Calculated properties

Cu₃Te₂ in P4mm
functional: WC
formation energy: 0.06 eV per atom

CaIr₂As₂ in I4/mmm
functional: DFT (r2SCAN)
formation energy: -0.64 eV per atom